First-principles data

When Si(111), with one H on each top Si atom, after replacing 2.6 H per nm² by Cl (1.15 nm² cell) is calculated with r2SCAN+rVV10 (remark: from a provisional projection), the mean Cl-Si ICOHP for added chlorine bonded to 1 Si is -6.81 eV and the ⟨ICOBI⟩(Cl–Si), added Cl, CN_Si = 1 is 0.86. When [CH3][N]1[Si]2[N]([CH3])[C]12[CH3] adsorbed on Ir(111) is calculated with optB88-vdW//rev-vdW-DF2 (remark: the same calculation in rev-vdW-DF2 missed its lab check), the ΔE_f [CH₄(g)/NH₃(g)/SiH₄(g)/H₂(g) reference] is 1.08 eV. We ran DFT-r2SCAN on a germanium atom occupying a boron lattice site in cubic BAs (F4̄3m, #216) (charge state +1) and found that its distance of the germanium atom from its nominal lattice position is 0.00 angstrom. We ran DFT-HSE06 on a complex of an oxygen vacancy defect and a hafnium vacancy defect in ordered Hf₀.₅Zr₀.₅O₂ (Pc, #7) (polar orthorhombic phase, Hf and Zr in alternate (001) planes, charge -1, spin 1/2, on the O site with 2 Hf and 1 Zr at a mean 2.11 Å, about C1 symmetry, nucleus: O with 2 Hf at 2.06 to 2.13 Å, 1 O at 2.22 Å and 1 Zr at 2.23 Å, 2.22 Å from the atom with the most spin) (remark: this charge is never the stable one) and found that its isotropic hyperfine interaction with the oxygen-17 nucleus is -56.7 MHz, its axial component of the ¹⁷O hyperfine tensor, (A∥ − A_iso)/2 is -48.1 MHz, its nuclear quadrupole coupling constant of ¹⁷O is -4.06 MHz, its EFG asymmetry (V_xx − V_yy)/V_zz is 0.21, its spin density integrated over the atom's Voronoi cell is 0.290 electrons and its s-orbital spin population in the atom's PAW sphere is 0.009 electrons. We ran rev-vdW-DF2//r2SCAN+rVV10 on an amorphous Si₂N₂O surface (NH₂: 1.7 nm⁻², OH: 3.4 nm⁻², NH: 3.4 nm⁻²) with adsorbed PH₃ (molecular adsorption, coverage 0.85 nm⁻²) (remark: not checked against measurements; one small patch, and a learned potential made the glass; the surface is metastable, as it has a lower form) and found that its ΔE_ads (negative means binding) is -0.29 eV. When wurtzite AlN with 4.17% Li and 8.33% Ti on the cation sublattice (relaxed lattice parameters and positions (zero stress), one Al₄₂Ti₄Li₂N₄₈ SQS, no configurational averaging) is calculated with r2SCAN+rVV10, the effective coordination number of Al is 4.0, the mean bond length around Al is 1.889 angstrom, the effective coordination number of Ti is 4.0, the mean bond length around Ti is 1.916 angstrom, the effective coordination number of Li is 3.9 and the mean bond length around Li is 2.017 angstrom. We ran rev-vdW-DF2 on an interstitial H atom just below the stepped (321) surface of molybdenum (weakest-bound of 6 H_ads per cell (10.8 nm⁻²) taken to its lowest-energy H_sub site ≤ 2.15 Å deep, the rest remaining H_ads) (remark: this method missed its lab check on pure metals) and found that its ΔE relative to on-surface H is 1.08 eV. When RhF* dissociation to Rh* and F* on Rh(111) at a preadsorbed I coverage of 4.0 nm⁻² (1.01 nm² of surface per periodic cell) is calculated with rev-vdW-DF2 (remark: the saddle has no imaginary mode on a rigid slab), the transition-state Rh–F bond length for the bond being broken is 2.65 angstrom, the transition-state net Bader charge of the adsorbate is -0.54 e and the change in forward activation energy on including zero-point energy is -0.01 eV. We ran ωB97M-V//ωB97X-D3(BJ) on the gas-phase dissociation guan → (CH3)2NC(N)NCH(CH3)2 + iPr (parent molecule: the neutral radical of the N,N'-diisopropyl-2-dimethylamidoguanidinato ligand) (remark: not checked against measurements) and found that its bond dissociation energy at 0 K is 3.09 eV. We ran r2SCAN+rVV10 on rev-vdW-DF2 geometries on an ordered monolayer of the phosphonic acid C18H39O3P (R-PO(OH)2 → RPO3H* + H*, R = octadecyl, H* on a surface anion) on pristine m-WO₃(001) (packing density 1.84 molecules/nm², 1 per supercell) (remark: this kind of calculation missed its lab check; such changes were mostly too negative; protons moved, so the layer isn't quite the equation's product) and found that its Φ_coated − Φ_uncoated (step in E_vac at zero band bending) is -1.13 eV. When GaN:Yb (25 cat%), layered hexagonal structure with the layers fixed flat (relaxed lattice parameters and positions (zero stress), one Ga₃₆Yb₁₂N₄₈ SQS, no configurational averaging) is calculated with DFT (LDA) (remark: not checked against measurements), the a-axis lattice parameter is 3.438 angstrom and the unit-cell dimension along the c axis is 4.643 angstrom. We ran RPBE on HBr on bare TiN(111) (Ti termination) (coverage 1.08 per nm², reacted: split into Br (on Ti) and H (on Ti), 1 Br-H bond opened) (remark: the same calculation in r2SCAN+rVV10 missed its lab check; the slab's magnetism is unchecked; other products may be lower) and found that its reactive adsorption energy E_ads vs. gas-phase adsorbate (more negative = stronger binding) is -3.79 eV.